Simulation summary

Formula; Space group; measured; Functional; Remark; Energy of formation [eV/atom]
LaMn2SbAs; Cmcm; -; r2SCAN; doubtful; -0.72
KMg2Cd2Sb3; R-3m; -; PET-OMat-S (machine-learned potential); -; -0.33
La3Y3Zn3AlGa2; Imm2; -; AM05; doubtful: it includes the strain energy of another functional's geometry; -0.37
Sr2ZnPAs; Cmc21; -; r2SCAN; -; -1.14
ScCo2Ag; P4/mmm; -; RPA@PBEsol; doubtful: it includes the strain energy of another functional's geometry; 0.04
Hf4AuSnN2; P-6m2; -; r2SCAN; -; -1.15
Cu2InGaSe2S2; Fmm2; -; AM05; doubtful: it includes the strain energy of another functional's geometry; -0.46
ScCu2GaO4; P-3m1; -; AM05; -; -1.82
Mo2B; P-31m; Mo2B (tetragonal, I4/mcm): formation enthalpy -106.8 kJ/mol; MS-PBEl; -; -0.07
CuInSiGeO6; R3; -; SevenNet-0 (machine-learned potential); -; -1.52
ordered Cd0.4Zn0.6O; Imm2; -; PBEsol; -; -1.27
NaRbBi2S4; C2; -; AM05; -; -0.76
Sc4Au6CuPd; I4mm; -; r2SCAN; -; -0.82
Sr2Pd2Ag; Immm; -; optB88-vdW; doubtful: it includes the strain energy of another functional's geometry; -0.62
Ti3MoGe2; P-3m1; -; PET-OMat-S (machine-learned potential); -; -0.48
Cs2H4AsP; Imm2; -; r²SCAN+D3(BJ); -; -0.37
Ca3YLu2Ir6; Cmmm; -; r2SCAN; -; -0.59
HfNb5C3N3; P3m1; -; MACE-MPA-0 (machine-learned potential); -; -0.84
CaYGaSi; Amm2; -; SCAN; doubtful: it includes the strain energy of another functional's geometry; -0.67
Sc3PtO; Pm-3m; -; HSE06; doubtful: it includes the strain energy of another functional's geometry; -1.85
ordered AgIn2.5Al0.5; I4/mmm; -; LDA; doubtful: it includes the strain energy of another functional's geometry; 0.10
MoPdNi2Ge2; P4mm; -; SCAN; doubtful: it includes the strain energy of another functional's geometry; -0.27
Ga7N2P5; R3m; -; OFR2; doubtful: it includes the strain energy of another functional's geometry; -0.33
Pd3S; Cmcm; -; r2SCAN; -; -0.29